Simulation summary

stannite-type copper cobalt tin sulfide by r²SCAN+rVV10 (remark: the highest of several in any direction; with PBEsol+U's ε∞) -> wavenumber of the LO mode at the zone centre 351 cm⁻¹
bismuth telluroiodide in P3m1 by HSE06+D3 (remark: the highest of several in any direction) -> wavenumber of the LO mode at the zone centre 164 cm⁻¹
palmierite-type barium orthovanadate by PBE+U (remark: the highest of several in any direction) -> wavenumber of the LO mode at the zone centre 902 cm⁻¹
rock-salt EuSe in Fm-3m by vdW-DF2 (remark: the same as its TO mode, since it is a metal in this method) -> wavenumber of the LO mode at the zone centre 118 cm⁻¹ [lab value: zone-centre LO phonon = 182 cm⁻¹ (cubic, 300 K, IR measurement)]
chalcopyrite silver gallium sulfide by r²SCAN+D3 (remark: the highest of several in any direction) -> wavenumber of the LO mode at the zone centre 397 cm⁻¹
Li3NiCoMnO6 in C2 by HSE (remark: the highest of several in any direction) -> wavenumber of the LO mode at the zone centre 715 cm⁻¹
rutile magnesium fluoride by LDA (remark: the highest of several in any direction) -> wavenumber of the LO mode at the zone centre 633 cm⁻¹
β-cesium sulfate by HSE (remark: the highest of several in any direction) -> wavenumber of the LO mode at the zone centre 1180 cm⁻¹
ZrS3 in P21/m by GGA-PBE (remark: the highest of several in any direction) -> wavenumber of the LO mode at the zone centre 520 cm⁻¹
rock salt silver fluoride by BLYP (remark: the same as its TO mode, since it is a metal in this method) -> wavenumber of the LO mode at the zone centre 141 cm⁻¹ [lab value: zone-centre LO phonon = 9.6 THz (NaCl structure)]
spinel zinc chromite by HSE06+D3 (remark: the highest of several) -> wavenumber of the LO mode at the zone centre 737 cm⁻¹
alpha′-gallium(III) sulfide in Cc by B3LYP (remark: the highest of several in any direction) -> wavenumber of the LO mode at the zone centre 421 cm⁻¹ [lab value: Ga2S3 (γ, F-43m): zone-centre LO phonon = 10.8 THz (298 K, infrared reflectivity)]
cubic spinel cadmium chromite by LDA (remark: the highest of several) -> wavenumber of the LO mode at the zone centre 643 cm⁻¹
rubidium chlorate in R3m by PBE+D3 (remark: the highest of several in any direction) -> wavenumber of the LO mode at the zone centre 976 cm⁻¹
rock salt ytterbium monosulfide in Fm-3m by vdW-DF2 (remark: the same as its TO mode, since it is a metal in this method) -> wavenumber of the LO mode at the zone centre 185 cm⁻¹ [lab value: zone-centre LO phonon = 276 cm⁻¹ (77 K, IR)]
α-manganese(II,III) oxide by r²SCAN+D4 (remark: the highest of several in any direction; with HSE06's ε∞) -> wavenumber of the LO mode at the zone centre 710 cm⁻¹
scheelite strontium tungstate by BLYP (remark: the highest of several in any direction) -> wavenumber of the LO mode at the zone centre 855 cm⁻¹
MgAl2O4 spinel in Fd-3m by LDA (remark: the highest of several) -> wavenumber of the LO mode at the zone centre 848 cm⁻¹
β-potassium chromate by revPBE (remark: it relaxed far from the starting structure; the highest of several in any direction) -> wavenumber of the LO mode at the zone centre 928 cm⁻¹
Cs2AgBiBr6 in Fm-3m by HSEsol (remark: the highest of several) -> wavenumber of the LO mode at the zone centre 181 cm⁻¹
2H-aluminum nitride by revPBE+D3 (remark: the highest of several in any direction) -> wavenumber of the LO mode at the zone centre 914 cm⁻¹ [lab value: zone-centre LO phonon = 912 cm⁻¹ (hexagonal, single crystal, E1, infrared spectroscopy)]
scheelite-type calcium molybdate by r²SCAN+D4 (remark: the highest of several in any direction) -> wavenumber of the LO mode at the zone centre 920 cm⁻¹
orthorhombic palladium diselenide by BLYP (remark: it relaxed far from the starting structure; the highest of several in any direction) -> wavenumber of the LO mode at the zone centre 228 cm⁻¹
δ-titanium nitride by revTPSS (remark: the same as its TO mode, since it is a metal in this method) -> wavenumber of the LO mode at the zone centre 545 cm⁻¹
calcite-type iron borate in R-3c by r²SCAN+rVV10 (remark: the highest of several in any direction; with HSE06's ε∞) -> wavenumber of the LO mode at the zone centre 1392 cm⁻¹
2H-tin disulfide in P-3m1 by r²SCANh (remark: the highest of several in any direction) -> wavenumber of the LO mode at the zone centre 364 cm⁻¹
rock salt europium telluride by RPBE (remark: the same as its TO mode, since it is a metal in this method) -> wavenumber of the LO mode at the zone centre 97.7 cm⁻¹ [lab value: EuTe (phase not stated): zone-centre LO phonon = 145 cm⁻¹ (1.8 K, resonant Raman scattering)]
zircon-type ytterbium phosphate by r²SCAN+rVV10 (remark: the highest of several in any direction; with HSE06's ε∞) -> wavenumber of the LO mode at the zone centre 1217 cm⁻¹
tetragonal terbium phosphate by HSEsol (remark: the highest of several in any direction) -> wavenumber of the LO mode at the zone centre 1216 cm⁻¹
Sc3CrO6 in R-3 by r²SCAN+D3 (remark: the highest of several in any direction; with HSE06's ε∞) -> wavenumber of the LO mode at the zone centre 764 cm⁻¹
ZrSnS3 in Pnma by PBE+D3 (remark: the highest of several in any direction) -> wavenumber of the LO mode at the zone centre 335 cm⁻¹
indium monotelluride in Fm-3m by PBE0 (remark: the same as its TO mode, since it is a metal in this method) -> wavenumber of the LO mode at the zone centre 79.5 cm⁻¹